Simulation summary

With r²SCAN+U, we obtain for monoclinic BaMgVF6 (barium magnesium vanadium fluoride) [C2] a magnetic moment of 0.0 μB per atom.
Calculations on tetragonal TiGe2N4 [P4122] with r²SCAN yield a volume of 10 A^3/atom.
With r²SCAN+U, we obtain for In3Ga4V9O24 [P-3m1] (remark: the magnetic order is undecided) a magnetic moment of 0.0 μB per atom.
With r²SCAN, we obtain for hexagonal Sr2GeO3 [P63cm] a mass density of 5.06 g/cm3, a formation energy ΔE_cp relative to the most competing phases of 317 meV per atom and an atomisation energy per atom of 4.94 eV/atom.